First-principles data

crystal	space group	theory	energy difference ΔE = E(AFM) − E(FM) with both states in the same structure [meV per magnetic atom]	Δ(E<sub>AFM</sub> − E<sub>FM</sub>) per +1% volumetric strain [meV per magnetic atom]	volume change on going from antiparallel to parallel spin order [%]	ferromagnetic moment size normalised to that in the antiparallel configuration
Fe5RhSi2	P-4m2	r2SCAN	104.7	-1.19	-0.54	1.01